When the reaction Si-C + HCl → Si-Cl + H-C of one molecule with one Si-C bond in hydrogen-free a-SiOC containing 9 at.% carbon (Si42C10O64 cell) (d(Si–C) = 1.88 Å at one site picked for a low product energy, attacked Si coordination 3 O + 1 C, leaving C coordination 4 Si, ∠ to bond 108°, 110°, 128°) is calculated with rev-vdW-DF2 on r2SCAN+rVV10 geometries (remark: the same calculation in r2SCAN+rVV10 missed its lab check on reaction energies; the glass is a bond-switching model), the energy of the product minus that of the free molecule plus the empty glass is -1.69 eV.
We ran RPBE//r2SCAN+rVV10 on the etch step *IrO2 + *O → IrO3(g) (the Ir is an adatom, and takes O from the terrace) on Ir(111) with 8.8 O per nm² on its terrace (1.02 nm² cell) (remark: not checked against measurements; its electronic state is in doubt; the open-shell product is less sure) and found that its E_rxn to the isolated products is 0.30 eV, its desorption energy (E_des) of the gas-phase product is 0.68 eV and its ΔE_des of the volatile product from its most stable adsorbed configuration located is 1.00 eV.
When the NH3* + F* → NH2* + HF* step on the (110) surface of CoSi2 with mixed Co/Si termination is calculated with rev-vdW-DF2 (remark: not checked against measurements), the energy of reaction with all species adsorbed separately is 0.95 eV.
When amidinate ligand loss Al(Me-amd)Cl2* → AlCl2* + Me-amd* on mixed Al/Ru-terminated RuAl(110) (Me-amd: N,N'-dimethylacetamidinate) is calculated with rev-vdW-DF2 (remark: this method puts whole depositions too far uphill), the energy of reaction with all species adsorbed separately is 0.16 eV.
We ran r2SCAN on r2SCAN+rVV10 geometries on the reaction Ta-O + HBr → Ta-Br + H-O of one molecule with one Ta-O bond in amorphous Ta2O5 (mean over 3 typical bonds) (remark: the same calculation in r2SCAN+rVV10 missed its lab check on reaction energies; a learned potential made the glass; the search is unsure in glasses with a metal; many such bonds gave no path; at some sites the attacked bond doesn't fully break; at some sites the search may have missed a lower form; at some sites it includes a lasting rearrangement of the glass) and found that its energy of the product minus that of the free molecule plus the empty glass is 2.14 eV.
We ran RPBE//r2SCAN+rVV10 on the reaction Ga-N-H* + AlCl3 → Ga-N-AlCl2* + HCl (next cycle's ligand exchange; following N-H* + GaMe3 → N-GaMe2* + CH4 and then N-GaMe2* + NH3 → N-GaMe(NH2)* + CH4 and then N-GaMe(NH2)* + NH3 → N-Ga(NH2)2* + CH4; the grafted Ga is bonded to one N and one NH2 of the surface) on β-Si3N4(0001) with 6.0 NH2 and 6.0 NH per nm² (1.50 nm² cell) (remark: not checked against measurements; other bonds change too) and found that its E_rxn (non-interacting reactants to non-interacting products) is -0.23 eV, its net energy change for adsorption plus surface reaction, starting from separated reactants and excluding product desorption is -1.69 eV and its desorption energy E_des of the gaseous product is 1.45 eV.
When *CH3CH2OH → *CH2CH2OH + *H on Ru(0001) predosed with chlorine to 5.9 atoms nm⁻² (supercell area of 1.02 nm²) is calculated with r2SCAN+rVV10//rev-vdW-DF2 (remark: not checked against measurements), the energy of reaction with all species adsorbed separately is 0.18 eV.
When the etch step (*Si)2(*SiF)SiF + Br(g) → (*Si)2SiBrF + *SiF• (Br• breaking the Si-Si dimer bond) on Si(100) 2×1 with both atoms of every dimer bearing one F (1.18 nm² supercell) is calculated with HSE06-D3(BJ)//r2SCAN+rVV10 with a ωB97M-V cluster correction (remark: not checked against measurements; without the halogen atom's spin-orbit coupling), the energy of reaction, separated reactants to product is -1.56 eV.